formula; space group; system; functional; remark; result
ZnNi₂AuN; P4/mmm; fixed MgNi₂AuN cell; AM05; -; "N(E) within ~0.2 eV of E_F 0.681 states/eV per atom; largest local spin magnetic moment μ_spin 0.000 Bohr magnetons"
Rh₂In₃; P-3m1; -2.4% axial strain along [0001] at fixed cross-section; HSE; -; "N(E) within ~0.2 eV of E_F 0.527 states/eV per atom; strain-induced change in total energy 8.847 meV/atom; uniaxial stress (+ tensile, − compressive) -6.287 GPa"
L12 ZrRh₃; Pm-3m; biaxial ε_∥ = +1.2%, (111) plane; HSE03; -; "N(E) within ~0.2 eV of E_F 0.626 states/eV per atom; mean Fermi velocity ⟨v_F⟩ 5.744 10⁵ m/s; strain-induced change in total energy 6.346 meV/atom; average in-plane stress (σ_xx + σ_yy)/2 (tensile > 0) 5.507 GPa"
LaHfAs₂; R-3m; -; r²SCAN; -; "N(E) within ~0.2 eV of E_F 0.386 states/eV per atom; mean Fermi velocity ⟨v_F⟩ 6.282 10⁵ m/s; intraband plasma frequency ω_p (isotropic average) 4.454 eV; ω_p (basal plane) 4.508 eV; intraband plasma frequency ω_p (E ∥ c) 4.343 eV; directionally averaged resistivity–mean free path product 17.34 10⁻¹⁶ Ω m²"
Na2MnO2; P-3m1; -; r²SCAN; -; "N(E) within ~0.2 eV of E_F 0.437 states/eV per atom; spin polarisation near the Fermi level 82.51 %; largest local spin magnetic moment μ_spin 3.907 Bohr magnetons"
BaGd₂O₃; P-3m1; -; LDA+U; not the ground state; "N(E) within ~0.2 eV of E_F 0.344 states/eV per atom; spin polarisation near the Fermi level -1.48 %; largest local spin magnetic moment μ_spin 6.896 Bohr magnetons"
ordered SnTe₀.₇₅Se₀.₂₅; C2; -; LAK; -; N(E) within ~0.2 eV of E_F 0.222 states/eV per atom
A15 V₃Au; -; biaxial ε_∥ = +1.2%, (001) plane; OFR2; doubtful: the average over energy may be far from the value at the Fermi level itself, and can even change the other way; N(E) within ~0.2 eV of E_F 1.719 states/eV per atom